Computed values

We ran PBE0 on InAl$_2$GaBP$_5$ (Cm, monoclinic) (remark: doubtful: it includes the strain energy of another functional's geometry) and found that its ΔH$_{mix}$ relative to InGa$_3$BP$_5$ (R3m) and InAl$_3$BP$_5$ (R3m) is 2.711 meV per atom.